DFT results

At the PBE+D3(BJ) level, Mo3ReS4Se4 [P-6m2] (+2% biaxial strain in the (0001) plane) shows a cell volume per atom of 19.1 Å^3/atom.